First-principles data

Within r2SCAN molecular dynamics, the recoil ejection of Cl from the surface of (110) surface of tungsten, initially bare, with 4.7 chlorine atoms added per square nanometer (outermost Cl atom with 3 Cl-W bonds to the surface, 4.457 eV recoil along the outward surface normal, 0.85 nm² cell, 0 K, single trajectory) is found to have a max. Cl restoring force of 2.00 eV/Å, an upward shift of the chlorine atom where the force is largest of 0.68 Å, an emission angle with respect to the normal at the moment the chlorine escapes the surface of 4 deg, a lateral translational energy of Cl upon detachment from the surface of 0.00 eV, a slab kinetic energy as the Cl atom clears the surface of 0.09 eV and a largest substrate-atom displacement u_max at the instant the emitted Cl gets clear of 0.12 Å.
Within r2SCAN molecular dynamics, the recoil ejection of Cl from the surface of amorphous HfO2 with 6.7 OH per nm², then modified (OH replaced by Cl: 0.8 per nm²) (outermost Cl coordinated to 1 Hf of the surface, one run after a 6.414 eV kick straight out along the normal, lateral cell area 1.19 nm², 0 K) (remark: the fragment may still share charge with the slab where its flight was stopped; a learned potential made the glass) is found to have a max. Cl restoring force of 1.80 eV/Å, an upward shift of the chlorine atom where the force is largest of 0.76 Å, an emission angle with respect to the normal at the moment the chlorine escapes the surface of 7 deg, a lateral translational energy of Cl upon detachment from the surface of 0.04 eV, a slab kinetic energy as the Cl atom clears the surface of 0.09 eV and a largest substrate-atom displacement u_max at the instant the emitted Cl gets clear of 0.34 Å.
Within r2SCAN molecular dynamics, the recoil ejection of Cl from the surface of initially bare Si(100), with buckled dimers (p(2×2)), then modified (added HCl: 0.8 per nm²) (kick along the outward normal to the Cl atom, which has 1 Cl-Si bond to the surface and is outermost, 1.18 nm² cell at 0 K, one trajectory after a recoil of 5.064 eV) is found to have a max. Cl restoring force of 2.53 eV/Å, an upward shift of the chlorine atom where the force is largest of 0.60 Å, an emission angle with respect to the normal at the moment the chlorine escapes the surface of 20 deg, a lateral translational energy of Cl upon detachment from the surface of 0.08 eV, a slab kinetic energy as the Cl atom clears the surface of 0.25 eV and a largest substrate-atom displacement u_max at the instant the emitted Cl gets clear of 0.37 Å.
The recoil ejection of Cl from the surface of (100) surface of copper, initially bare, with 3.9 chlorine atoms added per square nanometer (outermost Cl atom with 4 Cl-Cu bonds to the surface, 3.758 eV recoil along the outward surface normal, 1.01 nm² cell, 0 K, single trajectory) was studied in r2SCAN molecular dynamics (remark: the fragment may still share charge with the slab where its flight was stopped), where its max. Cl restoring force equals 1.64 eV/Å, its upward shift of the chlorine atom where the force is largest equals 0.76 Å, its emission angle with respect to the normal at the moment the chlorine escapes the surface equals 0 deg, its lateral translational energy of Cl upon detachment from the surface equals 0.00 eV, its slab kinetic energy as the Cl atom clears the surface equals 0.05 eV and its largest substrate-atom displacement u_max at the instant the emitted Cl gets clear equals 0.14 Å.
The recoil ejection of Cl from the surface of β-Si3N4(0001) with 6.0 NH2 and 6.0 NH per nm², then modified (NH2 replaced by Cl: 0.7 per nm²) (6.45 eV Cl recoil perpendicular to and away from the surface, site 0.48 Å below the outermost atom, 1 Cl–Si surface bond, cell area 1.50 nm², 0 K, one run) was studied in r2SCAN molecular dynamics (remark: the fragment may still share charge with the slab where its flight was stopped), where its max. Cl restoring force equals 2.16 eV/Å, its upward shift of the chlorine atom where the force is largest equals 0.59 Å, its emission angle with respect to the normal at the moment the chlorine escapes the surface equals 8 deg, its lateral translational energy of Cl upon detachment from the surface equals 0.05 eV, its slab kinetic energy as the Cl atom clears the surface equals 0.30 eV and its largest substrate-atom displacement u_max at the instant the emitted Cl gets clear equals 0.29 Å.